First-principles data

According to HSE, Li2PbZnO4 (space group P2/m) has a theoretical smallest direct gap of 2.64 eV. At the r2SCAN+rVV10 level, TlInBr4Cl2 (space group C2/m) shows a mass density of 4.90 g/cm³, a decomposition energy ΔEd (compound minus competing phases) of 8 meV per atom and an atomization energy per atom of 2.63 eV atom⁻¹. At the r²SCAN level, monoclinic CoCuGa (space group P2/m) shows a mass density of 9.13 g/cm³, a decomposition energy ΔEd (compound minus competing phases) of 31 meV per atom, an atomization energy per atom of 3.92 eV atom⁻¹ and an electronic DOS g(EF) of 0.32 per eV per atom. According to r²SCAN, HfO2: monoclinic HfO2 with 1 O and 4 H added, in charge state +2, structure 0f581f has an E_rel (start = 0) of -0.62 eV. According to our DFT code (LDA, charged gate), CN/Ge₁Si₁Ge₁/CN under 2% tensile strain with electron doping of 2×10¹³ cm⁻² has a Stark-induced change in the band gap of -22 meV. According to HSE, monoclinic CsHMoO₄ (space group P2₁/c) has a theoretical smallest direct gap of 5.92 eV and a mass density of 3.57 g/cm³. At the HSE level, Cu2HfTe3 (space group C2/m) shows a theoretical E_gap of 0.47 eV. According to r²SCAN, L21 Rh₂SnTi has a volume of 15.7 Å^3/atom. According to VASP (HSE06 on PBE+U geometries), Ba in 30 nm of Al5Ga17In14N36 has a defect level position above Ev of 1.126 eV, an electron capture barrier of 0.126 eV, a decimal logarithm of the non-radiative Shockley–Read–Hall lifetime of -8.39 s and a log₁₀ of the internal quantum efficiency at a current density of 10 A/cm² of -0.791 %. At the r2SCAN+rVV10 level, tetragonal OSb₂Yb₄ (space group I4/mmm) shows a mass density of 9.34 g/cm³, a decomposition energy ΔEd (compound minus competing phases) of -41 meV per atom, an atomization energy per atom of 4.32 eV atom⁻¹ and an electronic DOS g(EF) of 0.13 per eV per atom. According to r2SCAN+rVV10, against HSE06's band edges, interstitial H in K2ThS3 (space group C2/m) has a donor level of interstitial hydrogen below the conduction-band minimum of 1.60 eV, an acceptor level above the VBM of 2.37 eV and a distance of the deepest charge transition level from the closer band edge of 1.60 eV. At the VASP (PBEsol) level, sodium-doped SnSe with a dopant concentration of 10^18.15 cm⁻³, annealed at 275 °C after growth at 400 °C, an anion share of 1 and a hydrogen partial pressure of 10^−2.5 bar shows a log₁₀ of the hole density in cm⁻³ of 19.84 and a chemical-potential supersaturation of -0.469 eV. At the r²SCAN level, SmPt2B2C (space group I4/mmm) shows a volume of 13.1 Å^3/atom. At the r2SCAN (on a learned potential's structures, which DFT didn't relax again where its forces were small, with any size correction from that potential's own relaxations) level, orthorhombic Ca₂O₇Sb₂ (space group Imma) (ion: Cu, by: interstitial, directions: 1) shows a Cu interstitial migration barrier of 0.82 eV. At the PBEsol, with faces that a learned potential relaxed and DFT didn't level, trigonal Zn (space group P-3m1) (face: (0 0 1)) shows a nanoparticle formation energy ΔEf at a size of 5 nm, using slab models relaxed only with a machine-learned interatomic potential of 0.103 eV atom⁻¹. According to HSE, tetragonal Bi₂O₂Te (space group I4/mmm) has a theoretical E_gap of 0.35 eV. According to r2SCAN, against HSE06's band edges, interstitial H in SrMg2N2 (space group P-3m1) has a donor CTL below the CB minimum of 0.65 eV, an interstitial hydrogen acceptor energy EA − EV of 2.26 eV and a distance of the deepest charge transition level from the closer band edge of 0.65 eV. According to GGA-PBE, hexagonal KNi₃Sn₅ (space group P6/mmm) has a mass density of 5.99 g/cm³, a decomposition energy ΔEd (compound minus competing phases) of 31 meV per atom, an atomization energy per atom of 3.65 eV atom⁻¹ and an electronic DOS g(EF) of 0.63 per eV per atom. At the DFT code (PBEsol) level, GaN: GaN with 1 C, 1 Mg and 1 H added, and 2 Ga removed, in charge state +1, structure fece69 shows an E_rel (start = 0) of -1.88 eV. At the r²SCAN level, hexagonal Al₆TbTh₂ (space group P6/mmm) shows a ΔHf of -0.50 eV atom⁻¹. At the GGA-PBE level, the (011) facet of orthorhombic OsRe (space group Pmma) shows an electron work function of 4.78 eV. According to r2SCAN+rVV10, the (110) facet of fluorite-type PtSn₂ has a specific surface energy of 0.85 J/m2. At the VASP (PBEsol) level, antimony-doped MoTe₂ with a dopant concentration of 10^18.5 cm⁻³, grown at 650 °C and anion share 0 (remark: in holes, at the solubility limit) shows a base-10 logarithm of the doping limit per cm³ of 18.57. At the r2SCAN+rVV10 level, cubic AcBaTl₂ (space group Fm-3m) shows a net magnetization of 0.00 μ_B/atom. According to HSE, orthorhombic O₄SZn (space group Cmcm) has a theoretical smallest direct gap of 6.30 eV. At the PET-MAD, by classical dynamics level, tetragonal Cl₂F₄Pb₃ (space group I4/mmm) (element: F, temperature: 800, vacancies: 0) shows a log10 D*(F) at 800 K (value or upper limit, perfect crystal, universal-potential MD) of -5.90 cm²/s, a log ionic conductivity log₁₀ σ_F at 800 K, or its upper bound, from universal-potential MD simulations of the ideal crystal of -0.94 S/cm and a universal-potential MD activation energy Q for fluorine diffusion in the ideal crystal of 0.60 eV. At the Quantum ESPRESSO (PBE, equivalent core) level, H3C–Si(NH)–CH2–Si–OCH3 dimers at +1.5% strain shows an O(1s) core-electron binding energy shift of 0.15 eV and a Si(2p) core-electron binding energy shift at the left atom of 0.71 eV. According to r²SCAN, the (11-20) surface of BaPtAs (space group P-6m2) has an electron work function of 3.24 eV. At the r²SCAN level, tetragonal OSeZr (space group P4/nmm) shows a theoretical smallest direct gap of 1.01 eV. According to r²SCAN, tetragonal BaLi₂Se₄Si (space group I-42m) has a mass density of 4.06 g/cm³, a decomposition energy ΔEd (compound minus competing phases) of -13 meV per atom and an atomization energy per atom of 3.92 eV atom⁻¹. Experiment gives BaLi2Se4Si (I-42m) a density of 4.16 g/cm³ (tetragonal, calculated from X-ray cell). According to r2SCAN+rVV10, the (111) facet of perovskite-type BLaRh₃ has a specific surface energy of 2.14 J/m2. At the HSE level, trigonal GaLi₃O₃ (space group P-31m) shows a theoretical smallest direct gap of 5.28 eV.